Simulation summary

compound & symmetry & method & result \\
\hline
Pd4Ag2Au3 & C2/m & r²SCAN & volume-specific absorption cross-section σ_abs/V of a small sphere in H₂O (400–700 nm) 20 μm²/μm³; volume-specific absorption cross-section σ_abs/V of a small sphere in H₂O (700–1350 nm) 5.3 μm²/μm³ \\
Zr5In2Ge2 & Cmce & r²SCAN & ρλ figure of merit along the worst transport axis 75.0 ×10⁻¹⁶ Ω m² \\
orthorhombic Mg2Al & Cmcm, no. 63 & r²SCAN & spectral width of the hyperbolic regime 0.00 eV; mean interband ε″ (800–2500 nm) 60 \\
K3Bi3USe8 & R-3m & r²SCAN+rVV10 & largest local spin moment inside an integration sphere 2.01 μ_B \\
monoclinic Sr2CaLaO4 & P2/m, no. 10 & r²SCAN & average volume of strontium atoms by Bader partitioning 17.1 Å^3; average volume of calcium atoms by Bader partitioning 12.5 Å^3; average volume of lanthanum atoms by Bader partitioning 20.2 Å^3; average volume of oxygen atoms by Bader partitioning 15.9 Å^3 \\
monoclinic Sr8Ga2Al & C2/m, no. 12 & r²SCAN & ρλ figure of merit along the worst transport axis 191 ×10⁻¹⁶ Ω m²; current spin polarisation P 96 % \\
PdInGa2 & Cmcm & r²SCAN & mean Bader effective charge Q_B of Pd -0.90 e; mean Bader effective charge Q_B of In 0.57 e; mean Bader effective charge Q_B of Ga 0.16 e \\
BaZnGa & Imm2 & r²SCAN & mean interband ε″ (800–2500 nm) 32 \\
rhombohedral Li2PbTeO6 & R3, no. 146 & r²SCAN with spin–orbit coupling & spin-orbit-induced spin splitting in the valence band 1 meV; SOC-induced conduction-band spin splitting 0.00 meV \\
ScAlB4 & Pbam & r²SCAN & average volume of scandium atoms by Bader partitioning 9.7 Å^3; average volume of aluminum atoms by Bader partitioning 4.2 Å^3; average volume of boron atoms by Bader partitioning 10.5 Å^3 \\
orthorhombic Pd5Zn2Sb & Fmm2, no. 42 & r²SCAN & 450 nm reflectance 53 %; 550 nm reflectance 56 %; 633 nm reflectance 61 %; 650 nm reflectance 62 % \\
NaLi2TlI4 & I-42m & r²SCAN+rVV10 & volume per atom 40.4 Å³/atom \\